DFT results

Compound	System	Theory	Remark	Result
reaction of the F⁻ anion with Ge(SiH3)(OH)2–SiH3 (model compound for SiGe) that cleaves the Ge–Si linkage in water	2 additional explicit water molecules, 1 M etchant, associative mechanism	ωB97M-V/C-PCM//B3LYP-D4	this method missed its lab check	relative Gibbs energy of the pre-reactive complex (25 °C, separated reactants as zero) 5.5 kJ/mol; Gibbs free energy of the first transition state (Ge-F bond formation) relative to the separated reactants at 25 °C 23.6 kJ/mol; ΔG(INT1, adduct) at 25 °C relative to separated reactants 20.1 kJ/mol; Gibbs free energy of TS2 (Ge–Si bond cleavage) relative to the separated reactants at 25 °C 93.6 kJ/mol; relative Gibbs energy ΔG of INT2 (bond cleaved, incoming group bound to the central atom, 25 °C, separated reactants as zero) 88.6 kJ/mol; Gibbs free energy of TS3 (H transfer) relative to the separated reactants at 25 °C 96.2 kJ/mol
reaction of the F⁻ anion with VO(OH)2–OVO(OH)2 (model compound for V2O5) that cleaves the V–O linkage in water	pathway with the entering group first bound to the metal, at 1 M etchant with 3 more explicit waters	ωB97M-V/C-PCM//B3LYP-D4	this method missed its lab check; includes the metal's uptake of water; the metal may hold too few waters; forms with a further bridge, which can be much lower, were left out	relative Gibbs energy of the pre-reactive complex (25 °C, separated reactants as zero) 0.7 kJ/mol; Gibbs energy of activation for TS1 measured from the separated reactants (V-F formation and H transfer, 25 °C) 25.8 kJ/mol; free-energy difference at 25 °C (first intermediate, with the bond intact and a non-water entering group attached to the metal, minus separated reactants) -14.5 kJ/mol; G_rel of intermediate 2 after coordination of a new non-water ligand to the metal and before bond cleavage (25 °C, reference: separated reactants) -0.7 kJ/mol; Gibbs free energy of TS3 (V-O bond cleavage) relative to the separated reactants at 25 °C 18.0 kJ/mol; ΔG of the product complex vs. separated reactants (25 °C) 6.7 kJ/mol
the aqueous cleavage of the Si-O bond of Si(OH)2F-OSiH3 (a cluster model of SiO2) by HF	no further explicit waters, etchant at 1 mol/L, associative path	DLPNO-CCSD(T)/CBS//B3LYP-D4 plus ωB97M-V/SMD solvation	this method missed its lab check	relative Gibbs energy of the pre-reactive complex (25 °C, separated reactants as zero) 12.1 kJ/mol; Gibbs energy of activation for TS1 measured from the separated reactants (Si-F formation and H transfer, 25 °C) 102.9 kJ/mol; ΔG(INT1, adduct) at 25 °C relative to separated reactants 7.0 kJ/mol; ΔG(separated reactants → TS2) at 25 °C (H transfer) 104.2 kJ/mol; ΔG of the second intermediate vs. separated reactants (adduct, 25 °C) 27.6 kJ/mol; ΔG of the product complex vs. separated reactants (25 °C) 0.5 kJ/mol
the aqueous cleavage of the B-O bond of B(OH)2-OB(OH)2 (a cluster model of B2O3) by OH⁻	3 further explicit waters, etchant at 1 mol/L, associative path	LC-ωPBE-D3(BJ)/SMD//B3LYP-D4	this method missed its lab check	relative Gibbs energy of the pre-reactive complex (25 °C, separated reactants as zero) -8.7 kJ/mol; Gibbs energy of activation for TS1 measured from the separated reactants (B-O formation and H transfer, 25 °C) 28.3 kJ/mol; relative Gibbs energy of the intermediate adduct (25 °C, separated reactants taken as zero) -22.2 kJ/mol; Gibbs free energy of TS2 (B–O bond cleavage) relative to the separated reactants at 25 °C 25.6 kJ/mol; ΔG of the product complex vs. separated reactants (25 °C) -19.1 kJ/mol